{"formula": "Pr2Ag2O5", "sg": "C2/m", "xc": "PBEsol", "heat of formation [eV/atom]": -2.02}
{"formula": "Sr2Ni4Ga3Sn", "sg": "C222, #21", "case": "Fe atom occupying a Ni lattice site (site 2 of 3), 1 of 12 replaced", "xc": "r²SCAN", "energy of substitution [eV]": 1.09}
{"formula": "NbRh3", "sg": "Pm-3m, #221", "xc": "r²SCAN", "average DOS within approximately ±0.4 eV of the Fermi level [states/eV per atom]": 0.587}
{"formula": "GeSeTe", "sg": "P21/m", "xc": "optPBE-vdW", "calculated energy band gap [eV]": 0.00}
{"formula": "zinc-blende gallium monoarsenide", "sg": "F-43m, #216", "case": "P atom occupying a Ga lattice site, 1 of 16 replaced", "xc": "r²SCAN", "energy of substitution [eV]": 2.90}
{"formula": "low cristobalite (silicon(IV) oxide)", "case": "(001) face, 7.0 Å thick layer", "xc": "PBEsol", "ionization energy [eV]": 8.07, "experiment": "SiO2 (amorphous): ionisation energy 9.4 eV"}
{"formula": "Y4Cu2ZnGa", "sg": "R-3m, #166", "case": "Pb atom occupying a Ga lattice site, 1 of 4 replaced", "xc": "HSE06", "energy of substitution [eV]": 0.01}
{"formula": "TiTa2Nb2C4", "sg": "Cm, #8", "xc": "OFR2", "average DOS within approximately ±0.4 eV of the Fermi level [states/eV per atom]": 0.412}